First-principles data

Crystal, Case, Functional, Remark, Desorption energy of the volatile etch product [eV]
fluorinated m-HfO2(-111) with 18.3 F/nm², "reaction Hf(OCH3)3* + F* → Hf vacancy + HfF(OCH3)3(g) at a top Hf atom (originally bonded to 6 F; already out on the surface, 6.3 Å from its lattice site), in a rebuilt form of the surface, 1.31 nm² cell", r²SCAN+rVV10, "not checked against measurements; includes a rearrangement of the surface; the surface has many rebuilt forms, and lower ones may exist; the surface is metastable, as it has a lower form", 3.52
(-111)-oriented HfF4 surface, "reaction Hf(C2H5)2* + 2 F* → Hf vacancy + HfF2(C2H5)2(g) at a top Hf atom (originally bonded to 6 F), 1.78 nm² cell", rev-vdW-DF2//r²SCAN+rVV10, not checked against measurements, 2.32
chlorinated m-HfO2(-111) with 9.2 Cl/nm², "reaction Hf(CNCH3)2* + 4 Cl* → Hf vacancy + HfCl4(CNCH3)2(g) at a top Hf atom (originally bonded to 4 O and 3 Cl), 1.31 nm² cell", HSE06-D3(BJ)//r²SCAN+rVV10, not checked against measurements; a state may be metastable; includes the strain of a crowded layer; may include a rearrangement of the surface, 2.53
α-AlF3(01-12) decorated with a single added AlF3 unit, "reaction Al(PEt3)2* + 3 F* → AlF3(PEt3)2(g) at the added Al atom (originally bonded to 5 F), 1.92 nm² cell", rev-vdW-DF2//r²SCAN+rVV10, not checked against measurements; a state may be metastable, 3.29
(110)-oriented CuCl surface, "reaction Cu(en)* + Cl* → Cu vacancy + CuCl(en)(g) (en = ethylenediamine) at a top Cu atom (originally bonded to 3 Cl), 1.60 nm² cell", RPBE//r²SCAN+rVV10, "not checked against measurements; the whole slab distorted, so it may not be the real surface", 0.93
(01-12)-oriented InF3 surface, "reaction In(CF3COO)2* + F* → In vacancy + InF(CF3COO)2(g) at a top In atom (originally bonded to 6 F), 1.17 nm² cell", r²SCAN+rVV10, not checked against measurements; a state may be metastable, 4.87
CoCl2(10-14) with one added CoCl2 unit, "reaction Co(hfac)* + Cl* → CoCl(hfac)(g) at the added Co atom (originally bonded to 4 Cl), 1.49 nm² cell", HSE06-D3(BJ)//r²SCAN+rVV10, not checked against measurements, 1.62
bare bixbyite Y2O3(111), "reaction YCl3(NH3)2* + 3 H* (on O) → Y vacancy holding 3 H + YCl3(NH3)2(g) at a top Y atom (originally bonded to 5 O), 1.94 nm² cell", ωB97M-V//r²SCAN+rVV10, not checked against measurements; a state may be metastable, 6.22
(001)-oriented CuCl2 surface, "reaction Cu(CH3COO)* + Cl* → Cu vacancy + CuCl(CH3COO)(g) at a top Cu atom (originally bonded to 4 Cl), 1.67 nm² cell", HSE06-D3(BJ)//r²SCAN+rVV10, not checked against measurements; a lower magnetic state may exist; its electronic state is in doubt, 3.04
hexagonal La2O3(0001) with no adsorbed species, "reaction LaCl3(py)2* + 3 H* (on O) → La vacancy holding 3 H + LaCl3(py)2(g) (py = pyridine) at a top La atom (originally bonded to 6 O), 1.20 nm² cell", ωB97M-V//r²SCAN+rVV10, not checked against measurements; a state may be metastable, 3.72
sixfold-coordinated site on GaF3(01-12), "reaction Ga(hfac)3* → Ga vacancy + Ga(hfac)3(g) at a top Ga atom (originally bonded to 6 F), 2.01 nm² cell", HSE06-D3(BJ)//r²SCAN+rVV10, not checked against measurements; a state may be metastable, 1.90
(10-14)-oriented MnCl2 surface, "reaction Mn(OCH3)* + Cl* → Mn vacancy + MnCl(OCH3)(g) at a top Mn atom (originally bonded to 5 Cl), 1.58 nm² cell", rev-vdW-DF2//r²SCAN+rVV10, not checked against measurements, 2.59
(001)-oriented SnF4 surface, "reaction Sn(dmae)* + 3 F* → Sn vacancy + SnF3(dmae)(g) (dmae = 2-dimethylaminoethoxide) at a top Sn atom (originally bonded to 6 F), 1.65 nm² cell", r²SCAN+rVV10, not checked against measurements, 5.11
(110)-oriented CuBr surface, "reaction Cu(CO)2* + Br* → Cu vacancy + CuBr(CO)2(g) at a top Cu atom (originally bonded to 3 Br), 1.78 nm² cell", rev-vdW-DF2//r²SCAN+rVV10, "not checked against measurements; a state may be metastable; the whole slab distorted, so it may not be the real surface", 1.62
amorphous ZrF4, "reaction ZrH2* + 2 F* → Zr vacancy + ZrH2F2(g) at a top Zr atom (originally bonded to 6 F), 1.39 nm² cell", RPBE//r²SCAN+rVV10, not checked against measurements; one site of one small amorphous model, 1.65
"fluorinated rutile SnO2(110), with 9.3 F per nm²", "reaction Sn(HCOO)4* → Sn vacancy + Sn(HCOO)4(g) at a top Sn atom (originally bonded to 5 O and 1 F), 1.29 nm² cell", rev-vdW-DF2//r²SCAN+rVV10, not checked against measurements; a state may be metastable; sensitive to the slab's thickness, 2.05